formula & system & functional & remark & molecular adsorption energy (negative if bound) [eV] \\
\hline
non-crystalline SiO$_{2}$ with 4.1 surface OH groups per square nanometer & trimethylindium adsorbed on a full inhibitor layer of (dimethylamino)trimethylsilane (bound by SiMe3(NMe2) + H* → SiC3H9* + C2H7N; 2.8 per nm²), lateral cell area: 1.45 nm² & optB88-vdW//r2SCAN+rVV10 & not checked against measurements; one patch of a glass that a learned potential made; the slab has a lower form & -0.74 \\